Q: What does RPBE//rev-vdW-DF2 give for BH on Ir(211) (supercell area of 1.09 nm²)?
A: The mean formation energy per adsorbate at 0.9 per nm², against BH3(g) and H2(g) is -2.18 eV, the mean formation energy per adsorbate at 5.5 per nm², against BH3(g) and H2(g) is -1.98 eV, the mean formation energy per adsorbate at 9.1 per nm², against BH3(g) and H2(g) is -1.81 eV, the mean formation energy per adsorbate at 11.0 per nm², against BH3(g) and H2(g) is -1.75 eV, the mean formation energy per adsorbate at 16.4 per nm², against BH3(g) and H2(g) is -1.59 eV and the mean formation energy per adsorbate at 18.3 per nm², against BH3(g) and H2(g) is -1.49 eV.

Task: estimate the RPBE//rev-vdW-DF2 result for a layer of surface-bound CH on (021)-oriented ZrSi2 with silicon termination (unit cell with c < a < b) (supercell area of 0.92 nm²) (remark: not checked against measurements).
Answer: mean formation energy per adsorbate at 1.1 per nm², against CH4(g) and H2(g) 1.05 eV, mean formation energy per adsorbate at 4.4 per nm², against CH4(g) and H2(g) 1.25 eV and mean formation energy per adsorbate at 6.6 per nm², against CH4(g) and H2(g) 1.54 eV

Q: What does r2SCAN+rVV10//rev-vdW-DF2 give for the H* adlayer on NiSi(010) (Ni/Si termination, b < a < c) (supercell area of 1.16 nm²) (remark: not checked against measurements; the surface itself rearranges; at best metastable in rev-vdW-DF2; may be far too high, as forms that rebuild the surface were set aside)?
A: The integral formation energy per adsorbate at 20.8 nm⁻², referred to gaseous H2 is -0.15 eV.

Q: What does optB88-vdW//rev-vdW-DF2 give for an adlayer of SiCl on W(110) (1.14 nm² cell)?
A: The mean formation energy per adsorbate at 0.9 per nm², referenced to SiH4(g), HCl(g) and H2(g) is -2.49 eV, the mean formation energy per adsorbate at 3.5 per nm², referenced to SiH4(g), HCl(g) and H2(g) is -2.57 eV, the mean formation energy per adsorbate at 5.3 per nm², referenced to SiH4(g), HCl(g) and H2(g) is -2.50 eV, the mean formation energy per adsorbate at 7.0 per nm², referenced to SiH4(g), HCl(g) and H2(g) is -2.46 eV, the mean formation energy per adsorbate at 8.8 per nm², referenced to SiH4(g), HCl(g) and H2(g) is -2.27 eV and the mean formation energy per adsorbate at 10.5 per nm², referenced to SiH4(g), HCl(g) and H2(g) is -2.11 eV.

Task: estimate the optB88-vdW//rev-vdW-DF2 result for an adlayer of CH3CH(CH3)O on Si-terminated C49-TiSi2(021) (axes a < c < b) (1.36 nm² cell) (remark: not checked against measurements).
Answer: mean formation energy per adsorbate at 5.2 per nm², referenced to CH4(g), H2O(g) and H2(g) 0.91 eV and mean formation energy per adsorbate at 5.9 per nm², referenced to CH4(g), H2O(g) and H2(g) 1.13 eV

Task: estimate the RPBE//rev-vdW-DF2 result for CH3C adsorbed on Al/Ir-terminated IrAl(110) (supercell area of 1.02 nm²) (remark: not checked against measurements; at best metastable in rev-vdW-DF2; a forced packing, past saturation; lies above a mixture of thinner and denser layers in rev-vdW-DF2).
Answer: mean formation energy per adsorbate at 10.8 per nm², against CH4(g) and H2(g) 3.86 eV

Q: What does r2SCAN+rVV10//rev-vdW-DF2 give for NH2 on Rh(211) (supercell area of 1.07 nm²) (remark: the slab's lower magnetic state isn't used)?
A: The mean formation energy per adsorbate at 0.9 per nm², against NH3(g) and H2(g) is -1.08 eV, the mean formation energy per adsorbate at 3.7 per nm², against NH3(g) and H2(g) is -0.91 eV, the mean formation energy per adsorbate at 5.6 per nm², against NH3(g) and H2(g) is -0.77 eV, the mean formation energy per adsorbate at 7.5 per nm², against NH3(g) and H2(g) is -0.64 eV, the mean formation energy per adsorbate at 9.4 per nm², against NH3(g) and H2(g) is -0.49 eV and the mean formation energy per adsorbate at 11.2 per nm², against NH3(g) and H2(g) is -0.33 eV.

Task: estimate the RPBE//rev-vdW-DF2 result for a layer of NH adsorbed on the silicon-terminated (10-11) face of hexagonal-phase MoSi2 (supercell area of 1.07 nm²) (remark: not checked against measurements; the surface itself rearranges; lies above a mixture of thinner and denser layers in rev-vdW-DF2; may be far too high, as forms that rebuild the surface were set aside).
Answer: mean formation energy per adsorbate at 16.9 per nm², against NH3(g) and H2(g) 0.31 eV

Q: What does optB88-vdW//rev-vdW-DF2 give for CN-covered Al-terminated θ-CuAl2(001) (supercell area of 1.46 nm²) (remark: not checked against measurements; the surface itself rearranges; at best metastable in rev-vdW-DF2; may be far too high, as forms that rebuild the surface were set aside)?
A: The mean formation energy per adsorbate at 10.9 per nm², referenced to CH4(g), NH3(g) and H2(g) is 2.34 eV and the mean formation energy per adsorbate at 12.3 per nm², referenced to CH4(g), NH3(g) and H2(g) is 2.44 eV.

Task: estimate the rev-vdW-DF2 result for the Si-terminated PtSi(011) surface with adsorbed O atoms (lattice axes b < a < c) (supercell area of 1.58 nm²) (remark: not checked against measurements; the surface itself rearranges; may be far too high, as forms that rebuild the surface were set aside).
Answer: integral formation energy per adsorbate at 7.6 nm⁻², referred to gaseous O2 -2.95 eV and integral formation energy per adsorbate at 10.8 nm⁻², referred to gaseous O2 -2.82 eV

Task: estimate the optB88-vdW//rev-vdW-DF2 result for HCOO on Ru(10-15) (supercell area of 1.35 nm²).
Answer: mean formation energy per adsorbate at 0.7 per nm², referenced to H2O(g), CH4(g) and H2(g) -0.08 eV, mean formation energy per adsorbate at 3.0 per nm², referenced to H2O(g), CH4(g) and H2(g) 0.03 eV, mean formation energy per adsorbate at 4.4 per nm², referenced to H2O(g), CH4(g) and H2(g) 0.12 eV, mean formation energy per adsorbate at 5.9 per nm², referenced to H2O(g), CH4(g) and H2(g) 0.21 eV, mean formation energy per adsorbate at 6.6 per nm², referenced to H2O(g), CH4(g) and H2(g) 0.36 eV and mean formation energy per adsorbate at 7.4 per nm², referenced to H2O(g), CH4(g) and H2(g) 0.49 eV

Q: What does optB88-vdW//rev-vdW-DF2 give for an adlayer of CHC on Si-terminated NbSi2(10-12) (1.53 nm² cell) (remark: not checked against measurements; the surface itself rearranges; at best metastable in rev-vdW-DF2)?
A: The mean formation energy per adsorbate at 12.4 per nm², against CH4(g) and H2(g) is 3.38 eV.